Simulation summary

Formula & Symmetry & Case & Theory & me* [m₀] \\
\hline
ordered Ta1.5Nb0.5O5 & Amm2 & +1.5% uniaxial strain along [100], other dimensions held & GGA-PBE & 0.84 \\
ordered Ga0.5Al0.5BP2 & Pmm2 & - & PBE+rVV10L & 0.72 \\
yttrium monoaluminate & R32 & - & r²SCAN & 0.56 \\
Li6MgF8 & Fm-3m & - & PBEsol+D3 & 0.72 \\